First-principles data

Formula  Method  Al–H bond length in the adsorbate [Å]
AlH(N(CH3)2)2 adsorbed on Al-terminated D023-ZrAl3(110)  rev-vdW-DF2  1.77